r²SCAN predicts that F-43m AlAs containing 3.4×10²⁰ cm⁻³ of Be_Al defects (1.56% of Al sites) (periodic array of neutral dopants, at the undoped r2SCAN lattice, no spin-orbit coupling) (remark: the same calculation in HSE06 missed its lab check) has a theoretical shift in band-gap energy when the undoped host is given as many holes, balanced by a uniform negative background charge of 0.012 eV, a conductivity effective mass of the undoped host with an equal hole concentration in jellium of 0.540 m_0 and an unscreened free-carrier plasma energy of the dopant-free host under p-type jellium doping to the same carrier concentration of 0.934 eV.

harmonic transition-state theory on RPBE//rev-vdW-DF2 predicts that the reaction AlH3(N(CH3)3)* → AlH3* + N(CH3)3* on Al-terminated Al3Ti(110) precovered with 10.0 Cl per nm² (1.4 nm² cell) (remark: the layer has a lower arrangement that the search missed; the barrier may be too high, as the path starts above the reactants' lowest state; the saddle has no imaginary mode on a rigid slab; the surface itself rearranges; the layer rearranges into a higher form than its reference, and a lower one may exist; may include a further rebuilding of the surface; may be too fast, as any rise to the separated fragments isn't counted) has a log10 of the reactive uptake coefficient at 300 °C, excluding site blocking by the layer of -23.7.

RPBE//rev-vdW-DF2 predicts that CH3 adsorbed on Ru(0001) precovered with 11.8 F per nm² (1.02 nm² cell) (remark: the same calculation in rev-vdW-DF2 missed its lab check on clean surfaces) has an adsorbate binding energy (negative = attractive) of -0.98 eV and an E_ads − E_ads(clean surface), positive if weaker of 0.80 eV.

r²SCAN+rVV10 predicts that AlN with dual cation substitution by Ca (16.7%) and Zr (16.7%) in the layered-hexagonal (h-BN-type) phase, layers held planar (clamped to the wurtzite phase's (0001) plane at +1% biaxial strain, one quasi-random Al32Ca8Zr8N48 cell) has a mean Bader net atomic charge on aluminum of 2.50 e, a mean Bader net atomic charge on calcium of 1.38 e, a mean Bader net atomic charge on zirconium of 2.28 e and a mean Bader net atomic charge on nitrogen of -2.28 e.